Crystal	Space group	Method	Crystal density [g/cm³]	Mean distance to the closest neighbouring atom [angstrom]	Unit-cell edge length a [angstrom]	avg. NN distance at the Pd site (8 neighbors) [angstrom]
Pd3Sn	Fm-3m	DFT-PBEsol	11.54	2.735	6.316	2.735